First-principles data

monoclinic HfO2 (#14), Si–C complex (Si_Hf–C_O), charge +3, spin 1/2, on the O site with 3 Hf at a mean 2.08 Å, about C1 symmetry, nucleus: Hf with 7 O at 2.04 to 2.42 Å, 3.2 Å from the atom with the most spin; HSE06 (remark: the isotropic part lacks core polarization); principal component of A(¹⁷⁷Hf) with the smallest absolute value 39.1 MHz; ¹⁷⁷Hf A-tensor eigenvalue of intermediate magnitude 39.3 MHz; principal component of A(¹⁷⁷Hf) with the largest absolute value 47.3 MHz